DFT results

1. Cs<sub>2</sub>SiH<sub>6</sub> (Fm-3m), neutral V<sub>Si</sub> defect, 36-atom supercell, referenced to the pure elements: DFT-r2SCAN formation energy 2.3 eV
2. Mg<sub>6</sub>In<sub>2</sub>Ga (P-62m), neutral V<sub>Mg</sub> defect (13-fold site), 27-atom supercell, referenced to the pure elements: optPBE-vdW (remark: doubtful: it includes the strain energy of another functional's geometry) formation energy 0.5 eV
3. ordered LaSe<sub>0.5</sub>S<sub>0.5</sub>Te<sub>2</sub>, neutral V<sub>La</sub> defect (next to 4 S, 1 Se and 4 Te) in a sheet, 32-atom supercell, referenced to the pure elements: DFT-r2SCAN (remark: doubtful) formation energy 7.2 eV
4. HfTa<sub>3</sub>C<sub>2</sub> (P6<sub>3</sub>/mmc), neutral V<sub>Hf</sub> defect, 48-atom supercell, referenced to the pure elements: DFT-PBEsol formation energy 3.0 eV
5. LaNiBi (F-43m), neutral Bi vacancy, 24-atom cell, from the pure elements: PET-OMat-S (machine-learned potential) formation energy 3.0 eV
6. ordered In<sub>0.2</sub>Ga<sub>0.8</sub>As<sub>0.2</sub>Sb<sub>0.8</sub> (Cm), neutral As<sub>Ga</sub> defect (site 4 of 4), 30-atom supercell, referenced to the pure elements: DFT-HSE06 (remark: doubtful: it includes the strain energy of another functional's geometry) formation energy 1.7 eV
7. Sr<sub>3</sub>MgCu<sub>3</sub> (P2<sub>1</sub>/m), neutral V<sub>Cu</sub> defect (9-fold site), 28-atom supercell, referenced to the pure elements: DFT-PBEsol formation energy 0.2 eV
8. MgZn<sub>5</sub>O<sub>6</sub> (C2/m), neutral V<sub>O</sub> defect (next to 6 Zn), 36-atom supercell, referenced to the pure elements: DFT-HSE06 formation energy 4.5 eV
9. YPdGa2 (Cmcm), neutral Pd vacancy, 32-atom cell, from the pure elements: SevenNet-0 (machine-learned potential) formation energy 1.8 eV
10. MgCdZnO<sub>3</sub> (P-4m2), neutral V<sub>Zn</sub> defect, 48-atom supercell, referenced to the pure elements: r²SCAN+D3(BJ) formation energy 6.3 eV
11. LaAu<sub>7</sub>Zn<sub>5</sub> (C2), neutral O<sub>i</sub> defect, 26-atom supercell, referenced to the pure elements: DFT-PBEsol (remark: doubtful: a reported test of magnetic order or of stability may not show what is said of it) formation energy -1.7 eV
12. In5GaP3As3 (Pm), neutral Ga-on-In antisite (site 5 of 5), 24-atom cell, from the pure elements: r²SCAN+rVV10 formation energy 0.0 eV
13. WPt<sub>6</sub>Ni (P4/mmm), neutral B<sub>i</sub> defect, 32-atom supercell, referenced to the pure elements: DFT-HSE06 (remark: doubtful: it includes the strain energy of another functional's geometry) formation energy 0.2 eV
14. ordered Ba<sub>0.75</sub>Sr<sub>0.25</sub>Mg (P4/mmm), neutral V<sub>Mg</sub> defect (14-fold site), 32-atom supercell, referenced to the pure elements: WC (remark: doubtful: it includes the strain energy of another functional's geometry) formation energy 1.2 eV
15. Ag<sub>2</sub>CuSn (P4/mmm), neutral Cu<sub>Sn</sub> defect, 32-atom supercell, referenced to the pure elements: DFT-HSE06 (remark: doubtful: it includes the strain energy of another functional's geometry) formation energy 0.1 eV
16. Al7As2Sb5 (Cm), neutral Al vacancy (site 2 of 7), 42-atom cell, from the pure elements: DFT-r2SCAN formation energy 3.2 eV
17. RhPtNi<sub>2</sub>Ge<sub>2</sub> (P4mm), neutral Rh<sub>Ni</sub> defect, 24-atom supercell, referenced to the pure elements: PET-OMat-S (machine-learned potential) formation energy 0.3 eV
18. ordered Ga<sub>0.2</sub>Al<sub>0.8</sub>P<sub>0.8</sub>Sb<sub>0.2</sub> (Cm), neutral V<sub>P</sub> defect (site 2 of 4), 30-atom supercell, referenced to the pure elements: SevenNet-0 (machine-learned potential) formation energy 2.8 eV
19. ScGeSbTe4 (Cm), neutral Cu interstitial, 42-atom cell, from the pure elements: MS-B86bl (remark: doubtful: it includes the strain energy of another functional's geometry) formation energy 0.0 eV
20. CaYAuAg (F-43m), neutral Ca vacancy, 32-atom cell, from the pure elements: SCAN+rVV10 (remark: doubtful: it includes the strain energy of another functional's geometry) formation energy 2.5 eV
21. Zr<sub>2</sub>Ta<sub>2</sub>MoC<sub>5</sub> (C2/m), neutral V<sub>Zr</sub> defect, 30-atom supercell, referenced to the pure elements: DFT-HSE06 (remark: doubtful: it includes the strain energy of another functional's geometry) formation energy 6.2 eV
22. Pt<sub>3</sub>Ag<sub>4</sub> (R3), neutral Pt<sub>Ag</sub> defect (site 1 of 2), 28-atom host supercell, Ag-rich regime: DFT-r2SCAN formation energy 0.0 eV
23. Y<sub>3</sub>MoC<sub>3</sub> (Cmcm), neutral V<sub>C</sub> defect (site 2 of 2), 28-atom supercell, referenced to the pure elements: DFT-PBEsol formation energy 1.3 eV
24. Ru<sub>3</sub>RhAl<sub>4</sub> (I4/mmm), neutral V<sub>Rh</sub> defect, 40-atom supercell, referenced to the pure elements: DFT-r2SCAN formation energy 2.9 eV